r²SCAN gives ordered In₀.₂₅Ga₀.₇₅N [P4̄3m] a bulk modulus of 178 GPa. MACE-MPA-0 (machine-learned potential) predicts that Co2 P2 Zr1 [P3̄m1] has a bulk modulus of 152 GPa. PBEsol predicts that ordered Ru₃ZnSi₁.₅Ge₀.₅ [I4mm] has a bulk modulus of 237 GPa. PET-OMAD-S (machine-learned potential) predicts that Al1 Nb4 Ru3 [P4/mmm] has a bulk modulus of 191 GPa. HISS gives CaIrN [P42/mmc] (remark: doubtful: it relaxed to a cell whose proportions differ from the given one's by over 8%) a bulk modulus of 134 GPa. PBEsol gives ordered ScGa₀.₅Al₁.₅ [Pmm2] a bulk modulus of 90 GPa. PBEsol predicts that Pt8 W1 [I4/mmm] has a bulk modulus of 295 GPa. PET-MAD-S 1.6 (machine-learned potential) gives Al3P2N [P-4m2] a bulk modulus of 114 GPa. PET-OMat-S (machine-learned potential) gives Ag2 Mg1 S4 Si1 [I4̄] a bulk modulus of 57 GPa. SevenNet-0 (machine-learned potential) predicts that Al1 Ir1 Ta1 [P6̄2m] has a bulk modulus of 192 GPa. HSE06 predicts that Ge1 La3 Si2 Zn3 [R32] has a bulk modulus of 78 GPa. PBEsol predicts that Ba1 Ga2 Sb1 [P4mm] has a bulk modulus of 36 GPa.